Simulation summary

With LAK on r²SCAN geometries, we obtain for an O atom (neighbours Ga at 1.79 Å (which has 4 O), Ga at 1.85 Å (3 O), Zn at 1.95 Å (4 O); 3.06 Å from the defect) at an O vacancy holding one H (charge 0; as H on metal; the missing O was bonded to 1 Ga and 2 Zn; nearest metals Zn at 1.8 Å, Ga at 1.9 Å, Zn at 2.0 Å, Zn at 2.7 Å and Zn at 3.3 Å) in a-InGaZnO₄ (remark: not checked against measurements; a learned potential made the glass; it may ionize in a larger cell; this form is never the stable one in HSE06) an isotropic ¹⁷O hyperfine coupling of -81.3 MHz, a principal ¹⁷O hyperfine value (smallest in size) of -74.0 MHz, a principal ¹⁷O hyperfine value (middle in size) of -74.0 MHz and a principal ¹⁷O hyperfine value (largest in size) of -96.0 MHz.